DFT results

crystal  symmetry  case  functional  remark  result
tetragonal Mg₃AgIn₁₂  P4/mmm, No. 123  neutral vacancy on the magnesium sublattice (site 1 of 2), supercell size: 32 atoms  GAM  -  density of electronic states g(E) within roughly 0.4 eV on either side of the Fermi level 0.448 states/eV per atom
cubic RuPdGa₂  Fm3̄m, No. 225  (110) facet, slab thickness = 10.7 Å  BEEF-vdW  doubtful  density of electronic states g(E) within roughly 0.2 eV on either side of the Fermi level 0.428 states/eV per atom
triclinic ordered CdAs₀.₇₅P₁.₂₅  P1, No. 1  -  r2SCAN meta-GGA  -  direction-averaged hole mass mh (harmonic mean) 0.611 m_0; energy relative to the composition-weighted average of CdP₂ and CdAs₂ in their Pna21 forms 21.32 meV per atom
tetragonal BaFeRhAs₂  I4̄m2, No. 119  (100) facet, slab thickness = 7.9 Å  HSE12  -  density of electronic states g(E) within roughly 0.2 eV on either side of the Fermi level 0.239 states/eV per atom; spin polarisation in the vicinity of the Fermi level 30.53 %; largest atomic spin magnetic moment 3.326 μ_B
monoclinic BaSr₄Ca₈  C2/m, No. 12  (110) facet, slab thickness = 10.3 Å  HSE06 hybrid DFT  -  E_vac − EF 2.65 eV
TaNbW2  P4/mmm  (110) surface, 4.5 Å film  r2SCAN+SOC  doubtful  density of electronic states g(E) within roughly 0.2 eV on either side of the Fermi level 1.344 states/eV per atom
Bi3Se3O  P63/m  neutral Se vacancy, 28-atom cell, from the pure elements  DFT (PBEsol)  doubtful  energy of formation 1.49 eV
HfZrMo4O16  C2  -  DFT (PBEsol)  doubtful  direction-averaged hole mass mh (harmonic mean) 2.082 m_0
triclinic Co₄Pd₅PtNi₂  P1, No. 1  -  DFT (PBEsol)  -  mean atomic volume 12.8 Å3/atom
orthorhombic SnSi₃C  Imm2, No. 44  -  OFR2  -  calculated bandgap energy 0.00 eV
monoclinic MgGaAs  C2, No. 5  (100) facet, slab thickness = 11.1 Å  HSE06 hybrid DFT  -  ionization energy 4.56 eV
Y4PdZn2Al  R-3m  (10-10) surface, 4.3 Å film  HSEsol  -  calculated bandgap energy 0.00 eV
trigonal SrCu₂SnSb₂  P3̄m1, No. 164  neutral vacancy on the copper sublattice, supercell size: 24 atoms  r2SCAN meta-GGA  -  density of electronic states g(E) within roughly 0.4 eV on either side of the Fermi level 0.231 states/eV per atom
monoclinic ordered Al₀.₂₅In₀.₅Ga₀.₂₅P₀.₂₅As₀.₇₅  Cm, No. 8  -  r2SCAN meta-GGA  -  average distance from In to its 4 nearest neighbors 2.583 angstrom; average distance from Al to its 4 nearest neighbors 2.457 angstrom
cubic MgRuRhSi  F4̄3m, No. 216  (110) facet, slab thickness = 12.6 Å  DFT (PBEsol)  doubtful  density of electronic states g(E) within roughly 0.2 eV on either side of the Fermi level 0.590 states/eV per atom
Fe6B2Ge  Immm  Ga substituting for B (next to 1 B and 8 Fe), 1 in 8  HSE06 hybrid DFT  -  density of electronic states g(E) within roughly 0.4 eV on either side of the Fermi level 0.294 states/eV per atom; spin polarisation in the vicinity of the Fermi level -28.55 %; total magnetic moment per cell 67.46 μ_B; largest atomic spin magnetic moment 3.105 μ_B
tetragonal CuGa₂PS₂  I4̄m2, No. 119  -  DFT (PBEsol)  -  calculated bandgap energy 0.42 eV
Bi2Sb4Se3Te6  P3m1  neutral Sb vacancy (site 2 of 4), 45-atom cell, from the pure elements  r2SCAN+rVV10  -  energy of formation 1.82 eV
tetragonal LaIr₂B₂C  I4/mmm, No. 139  (100) facet, slab thickness = 7.7 Å  r2SCAN meta-GGA  -  nearest-neighbor distance averaged over all atoms 1.920 angstrom; geometric slab thickness excluding atomic radii 5.849 angstrom; shortest nearest-neighbor distance 1.471 angstrom
cubic MgFeRhPt  F4̄3m, No. 216  zinc on the rhodium site, 1/8 substitution  PET-OMat-S (machine-learned potential)  -  ΔE_sub 0.63 eV
trigonal Ti₃MoAl₂  P3̄m1, No. 164  (101̄0) facet, slab thickness = 7.7 Å  r2SCAN meta-GGA  -  nearest-neighbor distance averaged over all atoms 2.662 angstrom; geometric slab thickness excluding atomic radii 6.355 angstrom; shortest nearest-neighbor distance 2.623 angstrom
MgMnRhPt  -  (110) film, about 9 Å thick, with Li for the outermost Mg  PBEsol+DMFT  -  largest paramagnetic-state d-shell local moment at long times 4.065 μ_B; instantaneous d-shell moment (maximum over sites) 4.150 μ_B
AuSnAs  C2  (100) surface, 13.3 Å film  DFT (PBEsol)  -  E_vac − EF 4.84 eV
tetragonal Fe₄CoPdNi₂  I4mm, No. 107  -  r2SCAN meta-GGA  -  heat of formation -0.07 eV per atom